Computed values

formula; symmetry; system; theory; remark; result
La0.5Gd1.5O3; P-3m1; random solid solution; r2SCAN; -; mean atomic volume 14.8 Å3/atom
AgGa2AsSe2; I-4m2; Ni_Ga center; r2SCAN+rVV10 with HSE06 band edges; -; "unpaired electron number in the q = 0 state 1; unpaired electron number in the q = -1 state 2"
wurtzite zinc oxide; -; Si_Zn–In_Zn pair; r2SCAN; -; lowest energy found relative to the nearest-neighbour configuration for defects 4.56 Å apart in charge state +3 -0.27 eV
Rh0.5Hf0.5Sn; P2_13; random solid solution; r2SCAN; The cell didn't keep the structure that is given, since its atoms moved up to 1.2 Å from their sites and it was strained by 5%, so its values are those of a distorted form; heat of formation -0.34 eV/atom
zinc-blende ZnSe; F-43m; Zr on Zn's site; DD-RSH-CAM; further charges may be stable; "zero-phonon line for hole capture in charge state +1 1.68 eV; reorganization energy for hole capture by the q = +1 defect 0.36 eV; average phonon energy for hole capture in charge state +1 26 meV; lower bound to the Huang-Rhys S factor for hole capture at a centre in charge state +1 14.0; classical nonradiative hole-trapping barrier (defect charge +1 before capture) 1.19 eV; vertical emission energy for radiative hole capture by the +1 state 1.32 eV"
w-aluminum nitride; -; Y_Al–Be_Al pair; r2SCAN; the host may rearrange around Be_Al–Y_Al(+1); ε(1+/0) − Ev -0.15 eV
calcium thiosilicate (Ca2SiS4); Pnma; V_S center, Wyckoff 8d, x = 0.17, y = 0.54, z = 0.27, optimal growth conditions for forming this defect; r2SCAN with HSE06 band edges; further charges may be stable; "formation energy (charge +2, Fermi level at VBM) -1.15 eV; formation energy (charge +1, Fermi level at VBM) 0.35 eV; formation energy (charge 0, Fermi level at VBM) 2.19 eV"
magnesium telluride (MgTe); F-43m; Li_i center; HSE06; -; "ε(1+/0) − Ev 3.28 eV; Ec − ε(1+/0) 0.05 eV"
Y3CuSiS7; P6_3; self-trapped electron polaron; r2SCAN; no self-trapped carrier was found; self-trapping energy EST 0.00 eV
iron distannide (FeSn2); I4/mcm; (110) slab, terminated by a half layer of Sn, with Sn beneath; r2SCAN; -; outward relaxation of surface Sn atoms relative to the slab center -0.05 Å
Cr2TiS4 (100) surface; C2/m; Cr-terminated, with 2 S beneath; r2SCAN; -; "magnetic moment within the atomic spheres of the uppermost Cr atoms 3.04 μB; magnetic moment within the atomic spheres of the uppermost Ti atoms 0.56 μB"
diamond cubic silicon; Fd-3m; Cr_i–Zn_Si pair; HSE06; -; "ε(1+/0) − Ev 0.41 eV; Ec − ε(1+/0) 0.74 eV; ε(0/1-) − Ev 0.88 eV; Ec − ε(0/1-) 0.27 eV"
chromium phosphate (CrPO4); Imma; neutral V_Cr center, Wyckoff site 8g, x = 0.25, y = 0.13, z = 0.25, chromium-rich environment; r2SCAN+U; -; net magnetic moment change Δμ 4 μB
TmP5; P21/m; (10-1) surface, ending in 2 P over TmP2, from the bulk band edges; r2SCAN; 4f levels left out; IP 5.68 eV
TiW; Fd-3m; dilute Mn impurity; r2SCAN; it replaces Ti; "solution enthalpy at the solid solubility limit 0.21 eV; ΔV -3.8 Å³ per solute atom; impurity magnetic moment -3.2 μB"
InSiTe3 (10-13) surface; P-31m; Te-terminated, with Te, SiTe, In, Te and Te beneath, from the bulk band edges; HSE06; -; electron affinity (EA) 4.59 eV
CrI2Cl; C2/m; -; r2SCAN+U+rVV10; -; nearest atom-pair distance across the interlayer gap 4.00 Å
rock-salt YbS; Fm-3m; (111) surface, ending in S over Yb; r2SCAN; -; electron work function 7.17 eV
Y8Si3AsTe4 (01-12) surface; R-3m; terminated by 2 Y, with Si2Te2 beneath; r2SCAN+rVV10; -; electron work function 3.71 eV
silicon nitride (Si3N4); -; In_i diffusion, β-phase, q = +1; HSE06; this method missed its lab check; migration barrier along [0 0 1] 0.05 eV
C10H8MnN6O4S2; P-1; -; r2SCAN+rVV10; -; "energy above the convex hull 455 meV/atom; cohesion energy 4.77 eV/atom; ρ_calc 1.89 g/cc"
KCuS; Pnma; S_i center; r2SCAN+rVV10 with HSE06 band edges; further charges may be stable; "ε(0/1-) − Ev 1.46 eV; Ec − ε(0/1-) 1.49 eV; ε(1-/2-) − Ev 2.51 eV; Ec − ε(1-/2-) 0.44 eV"
BaSrLaBiO6; P-1; (001) surface, ending in O over O and LaBi, from the bulk band edges; HSE06; -; electron affinity (EA) 2.28 eV
In3AlN4; Cm; N vacancy, site 2a at 0.43 0 0.1; r2SCAN with HSE06 band edges; further charges may be stable; "ε(1+/0) − Ev 1.40 eV; Ec − ε(1+/0) 0.01 eV"